Simulation summary

When the TS for inward diffusion of S at Al-terminated Al3Ta(110) (S coverage 1.4 nm⁻², path between the lowest-energy surface site and the lowest-energy site at 2.15–5 Å depth) is calculated with rev-vdW-DF2 (remark: the saddle leads to a state with a displaced host atom), the height of S above the clean surface's top atoms is -4.17 Å, the distance from S to the nearest Al is 2.22 Å, the distance from S to the nearest Ta is 2.25 Å and the Bader charge of S is -2.02 e.
When atomic S on the Si-terminated hexagonal MoSi2(10-11) surface (S at 1.4 at./nm², strongest binding site) is calculated with rev-vdW-DF2, the height of S above the clean surface's top atoms is 0.98 Å, the distance from S to the nearest Si is 2.24 Å, the distance from S to the nearest Mo is 2.52 Å and the Bader charge of S is -1.07 e.
We ran rev-vdW-DF2 on S substituting for one N atom in the outermost layer of the TiN(100) surface (relaxed S position: off-site) and found that its height of S above the clean surface's top atoms is 1.10 Å, its displacement of S from the lattice site is 1.10 Å, its distance from S to the nearest Ti is 2.54 Å, its Bader charge of S is -1.19 e and its largest displacement of a host atom is 0.12 Å.